crystal & system & method & remark & result \\
\hline
hydroxylated α-Al2O3(1-102), with 4.1 terminal OH and 4.1 bridging OH per nm² & Al atom (in C2H6Al; bonded to 2 C, and to 2 O of the surface) of reacted AlMe3 (split into C2H6Al (on Al and O) and CH3 (on Al)), coverage 0.82 per nm² & HSE06 ΔSCF on r2SCAN+rVV10 geometries & not checked against measurements; other products may be lower & core-level Al 2p3/2 binding-energy shift (relative to Al bonded to 3 C in gaseous AlMe3) -0.26 eV \\
hydroxylated hexagonal La2O3(0001), with 10.0 OH per nm² & Al atom (in C2H6Al; bonded to 2 C, and to 2 O of the surface) of the adsorbed product of the step O-H* + AlMe3 → O-AlMe2* + CH4, coverage 0.83 per nm² & HSE06 ΔSCF on r2SCAN+rVV10 geometries & not checked against measurements; one of several forms of this termination; the surface is metastable, as it has a lower form; the product may have lower forms; a little less sure, as it converged slowly & core-level Al 2p3/2 binding-energy shift (relative to Al bonded to 3 C in gaseous AlMe3) -3.12 eV \\
pristine AlN(10-10) & surface Al atom (bonded to H and 3 N; level with the adsorbate-free surface's top heavy atom) beside intact adsorbed SiHCl3, adsorbate coverage of 1.08 per nm² & PBEsol ΔSCF on r2SCAN+rVV10 geometries & its lab check passed, but had no case like this; partly dissociated, with a bond stretched by over 18%; at best metastable, as a reacted form is lower & core-level Al 2p3/2 binding-energy shift (relative to the substrate's own line) 1.10 eV \\
bare monoclinic-phase HfO2 (001) substrate & Al atom (in C4H10Al; bonded to 2 C, and to 2 O of the surface) of reacted AlEt3 (split into C4H10Al (on Hf and O) and C2H5 (on Hf)), adsorbate coverage of 0.95 per nm² & HSE06 ΔSCF on r2SCAN+rVV10 geometries & not checked against measurements; the surface is metastable, as it has a lower form; other products may be lower & core-level Al 2p3/2 binding-energy shift (relative to Al bonded to 3 C in gaseous AlEt3) -0.39 eV \\
pristine TiN(100) & Al atom (in CH3AlCl; bonded to C and Cl, and to N and Ti of the surface) of the adsorbed product of the step AlMe2Cl → AlMeCl* + Me*, adsorbate coverage of 0.86 per nm² & RPBE ΔSCF on r2SCAN+rVV10 geometries & not checked against measurements; the program warned about the relaxation's electronic state; the product may have lower forms & core-level Al 2p3/2 binding-energy shift (relative to Al bonded to 2 C and Cl in gaseous AlMe2Cl, after adding the adsorbate-free surface's work function) -4.76 eV \\
bare Co(0001) & Al atom (in CH3Al; bonded to C, and to 3 Co of the surface) of reacted AlMeCl2 (split into CH3Al (on Co) and 2 × Cl (on Co)), coverage 1.19 per nm² & PBEsol ΔSCF on r2SCAN+rVV10 geometries & not checked against measurements; other products may be lower & core-level Al 2p3/2 binding-energy shift (relative to Al bonded to C and 2 Cl in gaseous AlMeCl2, after adding the adsorbate-free surface's work function) -3.75 eV \\
bare monoclinic-phase ZrO2 (-111) substrate & Al atom (bonded to 2 C and Cl, and to O of the surface) of intact adsorbed AlMe2Cl, adsorbate coverage of 0.75 per nm² & r2SCAN ΔSCF on r2SCAN+rVV10 geometries & not checked against measurements & core-level Al 2p3/2 binding-energy shift (relative to Al bonded to 2 C and Cl in gaseous AlMe2Cl) -2.22 eV; initial-state part of the Al 2p3/2 shift (relative to Al bonded to 2 C and Cl in gaseous AlMe2Cl) -0.81 eV; final-state (screening) part of the Al 2p3/2 shift (relative to Al bonded to 2 C and Cl in gaseous AlMe2Cl) -1.41 eV \\